Calculated properties

gaseous MoFCl5, name: pentachlorofluoromolybdenum; binary-encounter-Bethe (BEB) theory on G0W0 levels//ωB97X-D3(BJ) (remark: not checked against measurements); total ionization cross section at an incident electron energy of 100 eV 22.0 Å²; total ionization cross section at an incident electron energy of 200 eV 17.4 Å²; total ionization cross section at an incident electron energy of 500 eV 10.2 Å²; total ionization cross section at an incident electron energy of 1000 eV 6.14 Å²
gaseous SbCl2(NCO), name: dichloro(isocyanato)antimony; binary-encounter-Bethe (BEB) theory on G0W0 levels//ωB97X-D3(BJ) (remark: not checked against measurements); total ionization cross section at an incident electron energy of 100 eV 14.7 Å²; total ionization cross section at an incident electron energy of 200 eV 11.6 Å²; total ionization cross section at an incident electron energy of 500 eV 6.78 Å²; total ionization cross section at an incident electron energy of 1000 eV 4.10 Å²
gaseous c-C2H4O, name: ethylene oxide; binary-encounter-Bethe (BEB) theory on G0W0 levels//ωB97X-D3(BJ) (remark: not checked against measurements); total ionization cross section at an incident electron energy of 100 eV 6.72 Å²; total ionization cross section at an incident electron energy of 200 eV 5.53 Å²; total ionization cross section at an incident electron energy of 500 eV 3.34 Å²; total ionization cross section at an incident electron energy of 1000 eV 2.05 Å²
gaseous La(NCO)3, name: tris(isocyanato)lanthanum; binary-encounter-Bethe (BEB) theory on Hartree-Fock orbitals with an ωB97M-V threshold (remark: not checked against measurements); total ionization cross section at an incident electron energy of 100 eV 16.6 Å²; total ionization cross section at an incident electron energy of 200 eV 14.1 Å²; total ionization cross section at an incident electron energy of 500 eV 8.68 Å²; total ionization cross section at an incident electron energy of 1000 eV 5.37 Å²
gaseous AlMe2(vinyl), name: dimethyl(vinyl)aluminium; binary-encounter-Bethe (BEB) theory on G0W0 levels//ωB97X-D3(BJ) (remark: not checked against measurements); total ionization cross section at an incident electron energy of 100 eV 14.5 Å²; total ionization cross section at an incident electron energy of 200 eV 11.1 Å²; total ionization cross section at an incident electron energy of 500 eV 6.34 Å²; total ionization cross section at an incident electron energy of 1000 eV 3.80 Å²
gaseous Si3H8, name: trisilane; binary-encounter-Bethe (BEB) theory on G0W0 levels//ωB97X-D3(BJ) (remark: not checked against measurements); total ionization cross section at an incident electron energy of 100 eV 12.6 Å²; total ionization cross section at an incident electron energy of 200 eV 9.15 Å²; total ionization cross section at an incident electron energy of 500 eV 5.01 Å²; total ionization cross section at an incident electron energy of 1000 eV 2.95 Å²
gaseous SbOCl3, name: trichlorooxoantimony; binary-encounter-Bethe (BEB) theory on G0W0 levels//ωB97X-D3(BJ) (remark: not checked against measurements); total ionization cross section at an incident electron energy of 100 eV 14.4 Å²; total ionization cross section at an incident electron energy of 200 eV 11.3 Å²; total ionization cross section at an incident electron energy of 500 eV 6.52 Å²; total ionization cross section at an incident electron energy of 1000 eV 3.93 Å²
gaseous SO, name: sulfur monoxide; binary-encounter-Bethe (BEB) theory on G0W0 levels//ωB97X-D3(BJ) (remark: not checked against measurements); total ionization cross section at an incident electron energy of 100 eV 4.61 Å²; total ionization cross section at an incident electron energy of 200 eV 3.77 Å²; total ionization cross section at an incident electron energy of 500 eV 2.26 Å²; total ionization cross section at an incident electron energy of 1000 eV 1.38 Å²
gaseous AlCl2(OCH2CF3), name: dichloro(2,2,2-trifluoroethoxo)aluminium; binary-encounter-Bethe (BEB) theory on G0W0 levels//ωB97X-D3(BJ) (remark: not checked against measurements); total ionization cross section at an incident electron energy of 100 eV 17.1 Å²; total ionization cross section at an incident electron energy of 200 eV 14.3 Å²; total ionization cross section at an incident electron energy of 500 eV 8.80 Å²; total ionization cross section at an incident electron energy of 1000 eV 5.43 Å²
gaseous TaCl4I, name: tetrachloroiodotantalum; binary-encounter-Bethe (BEB) theory on G0W0 levels//ωB97X-D3(BJ) (remark: not checked against measurements); total ionization cross section at an incident electron energy of 100 eV 21.9 Å²; total ionization cross section at an incident electron energy of 200 eV 16.7 Å²; total ionization cross section at an incident electron energy of 500 eV 9.45 Å²; total ionization cross section at an incident electron energy of 1000 eV 5.64 Å²
gaseous SnH2(OMe)2, name: dihydridodimethoxotin; binary-encounter-Bethe (BEB) theory on G0W0 levels//ωB97X-D3(BJ) (remark: not checked against measurements); total ionization cross section at an incident electron energy of 100 eV 13.9 Å²; total ionization cross section at an incident electron energy of 200 eV 11.2 Å²; total ionization cross section at an incident electron energy of 500 eV 6.60 Å²; total ionization cross section at an incident electron energy of 1000 eV 4.01 Å²
gaseous ZrCl3(OAc), name: (acetato)trichlorozirconium; binary-encounter-Bethe (BEB) theory on G0W0 levels//ωB97X-D3(BJ) (remark: not checked against measurements); total ionization cross section at an incident electron energy of 100 eV 20.9 Å²; total ionization cross section at an incident electron energy of 200 eV 16.8 Å²; total ionization cross section at an incident electron energy of 500 eV 9.94 Å²; total ionization cross section at an incident electron energy of 1000 eV 6.04 Å²